Calculations on Fe4BAs2 (I4/mcm) with r2SCAN yield a cell volume per atom of 12.2 A^3/atom.

With r²SCAN+rVV10, we obtain for tetragonal BeIn<sub>2</sub>S<sub>4</sub> (I-4) a calculated density of 3.97 g cm⁻³, an energy above the convex hull of competing phases of 43 meV per atom and a crystal binding energy relative to isolated atoms of 3.93 eV/atom.

Calculations on monoclinic Zn<sub>2</sub>PtO<sub>4</sub> (Cm) with r2SCAN yield a calculated density of 8.28 g cm⁻³, an energy above the convex hull of competing phases of 13 meV per atom and a crystal binding energy relative to isolated atoms of 4.07 eV/atom.

With r2SCAN, we obtain for monoclinic Ca<sub>3</sub>MgCdO<sub>5</sub> (Cm) a cell volume per atom of 12.8 A^3/atom.

With band alignment in G0W0 (on r²SCAN's bands), we obtain for a rhombohedral NaPrTe<sub>2</sub>(0001) slab (R-3m) (remark: about 1.4 eV more on a face of like energy; 4f levels left out) an IP (G0W0) of 4.44 eV and an E<sub>vac</sub> − E<sub>CBM</sub> (G0W0, most stable face) of 2.07 eV.

With PBEsol, we obtain for rhombohedral Ti<sub>3</sub>W<sub>2</sub>B<sub>4</sub>C<sub>4</sub> (R-3m) a total magnetic moment per atom of 0.00 μ_B/atom.

Calculations on NdOs4P12 (Im-3) with r2SCAN yield a calculated density of 7.99 g cm⁻³, an energy above the convex hull of competing phases of 14 meV per atom and a N(E<sub>F</sub>) of 0.28 per eV per atom.

With r2SCAN, we obtain for monoclinic Sr<sub>5</sub>Rh<sub>16</sub>O<sub>32</sub> (P2/m) a calculated density of 5.85 g cm⁻³, an energy above the convex hull of competing phases of 23 meV per atom, a crystal binding energy relative to isolated atoms of 4.91 eV/atom and a N(E<sub>F</sub>) of 0.37 per eV per atom.